DFT results

| Formula | Symmetry | Case | Method | Density of states within about 0.2 eV of the Fermi energy [states/eV per atom] |
|---|---|---|---|---|
| rhombohedral YScAsTe(11-20) surface | R3m, no. 160 | 8.0 Å thick layer | DFT (LDA) | 0.578 |